DFT results

With B1WC, we obtain for triclinic CH3F2NOS in No. 2 (0.5 GPa) a calculated bandgap of 6.9 eV.
Calculations on orthorhombic HgSn2PbTe4 in No. 74 (ordered Imma structure with 62% unlike-atom pairs) with r²SCAN yield a calculated bandgap of 0.0 eV.
Calculations on rhombohedral NiBaF6 in No. 166 (+1.5% isotropic strain within the (0001) plane) with DD-r2SCANH yield a calculated bandgap of 6.0 eV.
With HSE06+D3(BJ), we obtain for triclinic C18H10F2N2Se4 in No. 2 (remark: doubtful: the k-mesh, or the interpolation on it, may be too coarse) a calculated bandgap of 0.0 eV.
With r2SCAN+D3(BJ), we obtain for TaWMoS6 in Cm a calculated bandgap of 0.0 eV.
Calculations on Mg2CdZnTe4 in I-42m (+2% biaxial strain in the (001) plane, other dimensions held) with M08-SO yield a calculated bandgap of 3.4 eV.
With DD-RSH-CAM, we obtain for trigonal AlInAs2 in No. 156 (-3% isotropic strain within the (11-20) plane) a calculated bandgap of 1.4 eV.
In experiments on unstrained Ga2Se3 (β, Cc), the band gap is 2.04 eV (77 K, indirect, electroabsorption). With PBEsol, we obtain for beta-Ga2Se3 (uniaxial [001] strain of +2%) a calculated bandgap of 1.0 eV.
Calculations on AuCd-type PtMo (-1.5% isotropic strain within the (001) plane) with r2SCAN+rVV10 yield a calculated bandgap of 0.0 eV.
With HSE06, we obtain for monoclinic C4H7BrINSe2 in No. 9 (at the lattice parameters of C4H7BrINS2) a calculated bandgap of 3.4 eV.
With DD-RSH-CAM, we obtain for GaSbSe in Cm a calculated bandgap of 1.9 eV.
Calculations on rhombohedral Al3Sc2BN6 in No. 146 (+1% isotropic strain within the (0001) plane) with PBEsol yield a calculated bandgap of 3.0 eV.